## Ti6GaAl5 (C2/m)
PBEsol results
minimum distance between any two atoms: 2.779 Å

## InNbO4 (P2/c)
PBE results
minimum distance between any two atoms: 1.895 Å